Calculated properties

formula	space group	system	method	computed band gap [eV]
Sr2Zr3O8	C2/m	(110) surface, 5.6 Å film	HISS	5.60
Nb4O5	P42/nmc, tetragonal	(001) slab, 7.2 Å film	HSE06	0.00
SrLaBiZrO6	R3	-	DD-RSH-CAM	5.40
GaAl2In3P3Sb3	Pmm2, orthorhombic	-	TM	0.24